Calculated properties

hcp-Ru STGB (10-12)[1-210] with C solute, 1 solute atom per 0.69 nm² by r²SCAN (remark: not checked against measurements) -> free-surface segregation energy from an interstitial site in bulk Ru (negative if bound) (solute at its most stable site on either fracture surface) -1.90 eV